DFT (r2SCAN) gives an In atom (neighbours O at 2.08, 2.14, 2.20, 2.28 and 2.30 Å; H at 1.91 Å; nearest metal Zn at 2.99 Å; 1.91 Å from the defect) at interstitial H (charge -1; as H on metal; nearest metals In at 1.9 Å, In at 2.0 Å, Zn at 2.9 Å, In at 3.1 Å and In at 3.1 Å) in amorphous oxide of In and Zn in the atomic ratio 2:1 (remark: not checked against measurements; a learned potential made the glass; usually not the lowest form at this charge; without the cell's charged background, about 0.2 eV higher per unit of positive charge; with the core hole its sign may differ) a ΔE_B(In 1s, initial state) with respect to the pristine-film In average of 0.01 eV and an initial-state In 1s core-level binding energy shift relative to the same atom in the defect-free structure of 0.12 eV.
optB88-vdW on rev-vdW-DF2 geometries predicts that an ordered monolayer of the carboxylic acid C12H25NO2 (R-COOH → RCOO* + H*, R = 11-aminoundecyl, H* on a surface anion) on bare Cu2O(111) (remark: this kind of calculation missed its lab check; a non-stoichiometric surface may be more stable; at one density or more, not every molecule is bonded to the surface; at one density or more, protons moved, so the layer isn't quite the equation's product; at one density or more, includes a rearrangement of the surface) has a packing density with the lower energy per molecule (3.23 vs. 4.84) of 3.23 molecules/nm².